With RPBE on r2SCAN+rVV10 geometries, we obtain for a single Mo atom on free-standing graphene with a divacancy whose rim is decorated with one H on each of its 4 atoms (remark: not checked against measurements; a trap on the path costs more to leave) a penetration barrier through the sheet from the landing site of 2.27 eV.

With rev-vdW-DF2//r2SCAN+rVV10, we obtain for the reaction InMe3 → InMe2* + Me* (InMe3 = trimethylindium) at a full inhibitor layer of butanethiol (bound by BuSH → C4H9S* + ½ H2; 5.9 per nm²) on pristine Mo(110) (surface cell area 1.54 nm²) (remark: not checked against measurements; the inhibitors move aside, over an unknown barrier) a ΔE_rxn (separated reactants → adsorbed products) of 1.46 eV.

Calculations on S at the Σ3 symmetric tilt boundary with (111) boundary plane and [1-10] tilt axis in fcc Cu (one impurity atom per 0.66 nm²) with GGA-PBEsol (remark: the same calculation in r2SCAN missed its lab check) yield an E_seg at the most favorable segregation site, relative to a substitutional site in bulk Cu (negative if bound) of -0.02 eV.

With r²SCAN, we obtain for an O atom (bonded to 3 In; 3.30 Å from the defect) at interstitial H (charge -1; as H on metal; nearest metals In at 1.7 Å, In at 2.0 Å, Ga at 3.2 Å, Ga at 3.5 Å and In at 3.5 Å) in amorphous In-Ga-O with In:Ga = 1:1 (remark: such values missed their lab check; a learned potential made the glass; usually not the lowest form at this charge; includes a lasting rearrangement of the glass) a C_Q(¹⁷O) of 4.29 MHz and an EFG asymmetry parameter η of 0.24.

With HSEsol, we obtain for antisite Zn on the Ga sublattice in monoclinic IGZO (InGaZnO₄) in P2/m (ordered cation arrangement, most stable geometry at each charge q) (remark: the supercell may bias an open shell's anisotropy; not checked against measurements) a dE_f/dε for biaxial strain in the (001) plane, tension positive, q = 0 of -48 meV/% and a formation energy change per unit tensile strain under [100] uniaxial stress, defect charge 0 of -15 meV/%.

With RPBE//rev-vdW-DF2, we obtain for CF₃CO adsorbed on the Ir(211) surface (remark: the same calculation in rev-vdW-DF2 missed its lab check) an E_f (vs. H₂O(g), CH₄(g), HF(g), H₂(g)) of 4.29 eV.

Calculations on interstitial Ru in W2C in P-31m with PBEsol on r2SCAN geometries (remark: not checked against measurements) yield a Ru defect formation energy (reference: elemental bulk Ru) of 5.04 eV.

With r2SCAN-D4//ωB97X-D3(BJ), we obtain for the gas-phase dissociative ionization e⁻ + Hf(NHMe)4 → Hf(NHMe)3⁺ + NHMe + 2 e⁻ (remark: not checked against measurements) a reaction threshold energy from thermochemistry at 0 K of 9.48 eV.

With HISS, we obtain for fluorine interstitial (F_i) in amorphous In-Ga oxide with In:Ga = 2:1 (fluoride site at q = -1, bond lengths F–Ga 1.93 Å, F–In 2.18 and 2.48 Å, Fermi level at the CBM, relative to ½F₂) (remark: a learned potential made the glass; not checked against measurements; one site in one model; includes a lasting rearrangement of the glass) a defect formation energy E^f[X^q] for q = -1 of -3.50 eV.

Calculations on the fourth transition state in the aqueous cleavage of the Si-Si bond of SiH2F-SiH3 (a cluster model of silicon) by HF2⁻ (3 further explicit waters, etchant at 1 mol/L, associative path; at this point: 2 H transfers) with B3LYP-D4/C-PCM yield a Si-Si bond distance (bond to the leaving group) of 5.021 Å and an imaginary frequency magnitude of 726 cm⁻¹.

Calculations on an O atom (bonded to 1 In and 3 Zn; 2.62 Å from the defect) at an O vacancy holding one H (charge -1; as H on metal; the missing O was bonded to 3 In and 1 Zn; nearest metals Zn at 1.8 Å, In at 1.8 Å, In at 2.2 Å, Zn at 2.9 Å and In at 3.2 Å) in amorphous In-Zn-O with In:Zn = 2:1 with r²SCAN (remark: not checked against measurements; a learned potential made the glass; it may ionize in a larger cell; metals trap two of the electrons, and in HSE06 such forms are almost never as stable as charge +1; without the cell's charged background, about 0.2 eV higher per unit of positive charge; with the core hole its sign may differ) yield an O 1s BE shift (initial state only) vs. mean O BE of the defect-free film of -0.08 eV and an initial-state O 1s core-level shift (CLS) from the same atom's binding energy in the pristine structure of 0.38 eV.

Calculations on the gas-phase dissociative ionization e⁻ + MoF4Cl2 → MoF3Cl2⁺ + F + 2 e⁻ with ωB97M-V//ωB97X-D3(BJ) (remark: not checked against measurements) yield a reaction threshold energy from thermochemistry at 0 K of 12.75 eV.

With RPBE ΔSCF on r2SCAN+rVV10 geometries, we obtain for a surface W atom (bonded to 10 W, and to Cl of the adsorbate; level with the adsorbate-free surface's top heavy atom; one of 3 alike) beside intact adsorbed SiHCl3 on bare W(110) surface (surface concentration Γ = 0.88 nm⁻²) (remark: its lab check passed, but had no case like this; at best metastable, as a reacted form is lower) a W 4f7/2 core-level binding energy relative to EF (calibrated against one experimental peak) of 31.22 eV and a ΔEB(W 4f7/2) relative to the substrate line of -0.17 eV.

Calculations on an isolated neutral Te–Pt atom pair (interaction energy as a fraction of the bare internuclear repulsion, lowest state identified) with scalar-relativistic r2SCAN (remark: not checked against measurements; lacks spin-orbit coupling, which matters here) yield a φ(r = 1.2 Å) of 0.00276, a φ(r = 1.3 Å) of 0.00190, a φ(r = 1.4 Å) of 0.00127, a φ(r = 1.5 Å) of 0.000822, a φ(r = 1.6 Å) of 0.000506 and a φ(r = 1.8 Å) of 0.000123.

With r2SCAN+rVV10, we obtain for cation–anion codoped Pca2₁ ZrO₂ (Nb on 12.5% of cation sites, N on 6.25% of anion sites) (fully relaxed, one Zr₂₈Nb₄O₆₀N₄ SQS, uniform shift-across (SA) switching path through Pbcm, O passing through the cation planes) an average anion displacement relative to the cations of 0.686 Å and a mean effective charge of an anion over its switching displacement of -2.02 e.

With HSE06, we obtain for the N interstitial in monoclinic HZO (HfZrO₄) in Pc (polar orthorhombic phase, Hf and Zr in alternate (001) planes, charge +2, spin 1/2, about C1 symmetry, nucleus: Hf with 7 O at 1.97 to 2.27 Å and 1 N at 2.37 Å, 2.37 Å from the atom with the most spin) (remark: the isotropic part lacks core polarization) a Hf-177 isotropic HFCC of -9.07 MHz and a dipolar ¹⁷⁷Hf hyperfine coupling constant T (A∥ = a_iso + 2T) of 2.32 MHz.